At the PBEsol+SOC level, magnesium polonide (MgPo) [F-43m, No. 216] shows an incompressibility of 29 GPa. At the SevenNet-0 (machine-learned potential) level, gallium orthoarsenate (GaAsO4) [I-4, No. 82] shows an incompressibility of 22 GPa. According to PET-MAD-S 1.6 (machine-learned potential), Ag2Cu3In [P-62m] has an incompressibility of 104 GPa. At the PET-OMat-S (machine-learned potential) level, Ta6RuCo [Pm-3, No. 200] shows an incompressibility of 208 GPa. At the SevenNet-0 (machine-learned potential) level, Sc3MoRu4 [P4/mmm, No. 123] shows an incompressibility of 182 GPa. At the hybrid DFT (HSE06) level, PtAu2Zn3 [P4/mmm, No. 123] shows an incompressibility of 135 GPa. According to rVV10, HfSn2SSe5 [P3m1] has an incompressibility of 35 GPa. At the DFT-PBEsol level, WNb6Pd [I4/mmm, No. 139] shows an incompressibility of 206 GPa. At the DFT-PBEsol level, PbBe3TeSSe2 [Cm, No. 8] shows an incompressibility of 59 GPa. According to SevenNet-0 (machine-learned potential), Cu2CdPbSTe3 [Cm] has an incompressibility of 40 GPa. According to PET-OMAD-S (machine-learned potential), CrB-type YGe [Cmcm, No. 63] has an incompressibility of 81 GPa. At the PET-MAD-S 1.6 (machine-learned potential) level, Rb4IBr3F4 [Amm2, No. 38] shows an incompressibility of 22 GPa. At the PET-OMat-S (machine-learned potential) level, Y2Au3Si [R-3m, No. 166] shows an incompressibility of 98 GPa. According to PET-OMAD-S (machine-learned potential), 2H-SiC [P63mc] (started as wurtzite) has an incompressibility of 213 GPa. Experiment gives SiC (3C, F-43m) a bulk modulus of 227 GPa (Raman). According to PET-OMat-S (machine-learned potential), RbGeP [R3m, No. 160] has an incompressibility of 31 GPa. According to PET-OMat-S (machine-learned potential), CdSm2Y [P4mm, No. 99] has an incompressibility of 40 GPa. According to optB88-vdW, RuRhInSn [F-43m] has an incompressibility of 145 GPa. At the PET-MAD-S 1.6 (machine-learned potential) level, Pb3MgSe4 [R-3m, No. 166] shows an incompressibility of 51 GPa. At the PET-MAD-S 1.6 (machine-learned potential) level, MgTiCuZn [F-43m, No. 216] shows an incompressibility of 100 GPa. According to PET-MAD-S 1.6 (machine-learned potential), Sc2CF2 [P-3m1, No. 164] has an incompressibility of 56 GPa. At the DFT-PBEsol level, W2SiGe3 [C2, No. 5] shows an incompressibility of 199 GPa. According to DFT-PBEsol, Sc3Ni2Hg [P4/mmm, No. 123] has an incompressibility of 106 GPa. At the PET-MAD-S 1.6 (machine-learned potential) level, Ti2TaNbC4 [P4mm, No. 99] shows an incompressibility of 247 GPa. According to PET-OMat-S (machine-learned potential), LiTaRuGe [F-43m, No. 216] has an incompressibility of 172 GPa. At the rigid-ion Morse (force field) level, MgZnGeO4 [Imma, No. 74] shows an incompressibility of 177 GPa. According to PET-OMAD-S (machine-learned potential), K4CdN2 [R-3m, No. 166] has an incompressibility of 24 GPa. According to DFT-PBEsol, Ba2CaB2Se4O2 [P-1, No. 2] has an incompressibility of 33 GPa. At the PET-OMAD-S (machine-learned potential) level, TiWGe [P-62m, No. 189] shows an incompressibility of 191 GPa. According to PET-OMat-S (machine-learned potential), Pb2Se3S [R-3m, No. 166] has an incompressibility of 25 GPa. According to DFT-PBEsol, AgNiP [F-43m, No. 216] has an incompressibility of 141 GPa. At the DFT (r2SCAN) level, CaSc2SnO6 [R3] shows an incompressibility of 163 GPa. According to PET-OMat-S (machine-learned potential), ZrPtGeSi [Pmn21, No. 31] has an incompressibility of 108 GPa.